Computed values

Within r2SCAN, BaPdP (P213) is found to have a wavelength (dip in reflectance) of 480 nm and a reflectance (dip in reflectance) of 33 %.
cubic Fe$_{3}$RhO (Pm-3m) was studied in r2SCAN, where its wavelength (dip in reflectance) equals 560 nm and its reflectance (dip in reflectance) equals 51 %.
tetragonal Sr$_{3}$Ta$_{2}$O$_{7}$ (I4/mmm) was studied in r2SCAN, where its wavelength (dip in reflectance) equals 510 nm and its reflectance (dip in reflectance) equals 1 %.
Within r2SCAN, tetragonal Sc$_{6}$NiRh (I4/mmm) is found to have a wavelength (dip in reflectance) of 390 nm and a reflectance (dip in reflectance) of 37 %.